Calculated properties

Formula  Symmetry  Case  Functional  E_RPBE(compound) − E_RPBE(competing-phase mixture) [meV per atom]
trigonal Be8Ru3Ti  P3m1, trigonal  compare: mixture  RPBE against the same mixture relaxed again  35